formula, symmetry, case, theory, remark, result
HfSnTe4, I-4, -, MACE-MPA-0 (machine-learned potential), -, volume per atom 39.6 Å³/atom
AgRbSe, "F-43m, cubic", -, r2SCAN, doubtful, average high-frequency dielectric constant 6.260
ZnBeO2, "P3m1, trigonal", -0.75% biaxial strain parallel to (0001), PBE, -, low-frequency dielectric constant 9.9
CuScSTe, "Pmm2, orthorhombic", "-3% [001] uniaxial strain, lateral dimensions fixed", PET-OMat-S (machine-learned potential), -, lowest optical-branch frequency at the BZ center (negative for an imaginary mode) 84.60 cm^-1
HfAl2SrO6, "Imm2, orthorhombic", +0.8% biaxial strain parallel to (001), PBE, -, volume per atom 10.7 Å³/atom
Al2AgTi, "P4/mmm, tetragonal", under 3 GPa, LDA, -, DOS within ~0.2 eV of E_F 0.469 states/eV per atom; average v_F 4.664 10⁵ m/s
InY2N3, "I4/mmm, tetragonal", -, r2SCAN, -, volume per atom 14.1 Å³/atom
CoCdO2, "R-3m, rhombohedral", -, LDA (VWN), -, average v_F 1.022 10⁵ m/s; near-E_F spin polarization -97.68 %; maximum spin magnetic moment on a single atom 2.546 Bohr magnetons
CuCaOS, "Pmmm, orthorhombic", under 5 GPa, PBEsol, doubtful, DOS within ~0.2 eV of E_F 0.226 states/eV per atom
Co3RhFe4, "P4/mmm, tetragonal", -1.2% biaxial strain parallel to (001), LDA, -, theoretical energy gap 0.00 eV
RhCo, "P-6m2, hexagonal", -, PW91, -, DOS within ~0.2 eV of E_F 1.161 states/eV per atom; average v_F 3.471 10⁵ m/s; near-E_F spin polarization -17.66 %; maximum spin magnetic moment on a single atom 1.942 Bohr magnetons
GaInY2O6, "R3, rhombohedral", under 12 GPa, PBEsol, doubtful, harmonic average of the effective mass of holes over crystal directions 2.364 m_0
InScY2Ba4Se10, "Cm, monoclinic", -, optB88-vdW, -, electron effective mass 0.48 m_0
Ni3PdSiGe3, "Pm, monoclinic", -, SevenNet-0 (machine-learned potential), -, modulus of rigidity (Hill average) 29.83 GPa; VRH-averaged elastic modulus E 83.52 GPa
NbZrHfN3, "I4mm, tetragonal", +2% biaxial strain parallel to (110), PBEsol, "doubtful: the average over energy may be far from the value at the Fermi level itself, and can even change the other way", DOS within ~0.2 eV of E_F 0.357 states/eV per atom
AlSc3C, "Pm-3m, cubic", fixed Ti3AlC cell, revPBE, without LO-TO splitting, ω_max(Γ) 597 cm^-1
cesium silicofluoride, "Fm-3m, cubic", under 5 GPa, PBEsol, -, volume per atom 16.2 Å³/atom
ordered Sc0.75In0.25N, "Cmmm, orthorhombic", uniaxially strained by -2% along [001], PBE, -, volume per atom 11.7 Å³/atom
Ba2TiRuO6, P4/mmm, -, MACE-MPA-0 (machine-learned potential), -, C44 87.96 GPa; Hill-averaged Poisson ratio 0.295; longitudinal wave speed c_L in a polycrystal 6.387 km s⁻¹; transverse sound velocity v_t of the polycrystalline aggregate 3.443 km s⁻¹; θ_D^el 482.7 K
ordered Sc0.5Ga0.5N, "R-3m, rhombohedral", uniaxially strained by -3% along [11-20], LDA, -, theoretical energy gap 1.28 eV
VMoP2I2, "P-6m2, hexagonal", under 1 GPa, r2SCAN, -, DOS within ~0.2 eV of E_F 0.435 states/eV per atom; near-E_F spin polarization 96.46 %; maximum spin magnetic moment on a single atom 1.666 Bohr magnetons
CdPbI4, "R-3m, rhombohedral", -, PBE+rVV10L, -, volume per atom 39.8 Å³/atom
Ni3Pt4Co, "P4mm, tetragonal", -, PET-OMat-S (machine-learned potential), -, volume per atom 13.4 Å³/atom
ScAlN2, R3m, +0.75% biaxial strain in the (10-10) plane, PBEsol, doubtful, electron effective mass 1.80 m_0
NbTaLiNaO6, "R3, rhombohedral", -, SevenNet-l3i5+D3(BJ) (machine-learned potential), -, modulus of rigidity (Hill average) 39.87 GPa; VRH-averaged elastic modulus E 103.8 GPa; C11 211.7 GPa; C12 111.0 GPa; C13 32.25 GPa; C33 102.1 GPa
NiCdCl4, "C2/m, monoclinic", uniaxially strained by +2.4% along [010], rVV10, -, lowest optical-branch frequency at the BZ center (negative for an imaginary mode) 73.16 cm^-1
Ta3Nb4TiC4, P3m1, -, PBE, doubtful: it includes the strain energy of another functional's geometry, formation enthalpy -0.60 eV/atom
SnAg2F6, "P-31m, trigonal", -, PBE, -, lowest optical-branch frequency at the BZ center (negative for an imaginary mode) 27.56 cm^-1
Ti2PbBaO6, "Fm-3m, cubic", -, LDA, -, volume per atom 12.1 Å³/atom
In2GaAlS6, P-6m2, -, PBE, -, volume per atom 21.5 Å³/atom
Ti2WHf3N6, "C2/m, monoclinic", -, r2SCAN, -, volume per atom 10.7 Å³/atom
SnWSe4, "P-6m2, hexagonal", +2.4% biaxial strain parallel to (0001), LDA, -, theoretical energy gap 0.00 eV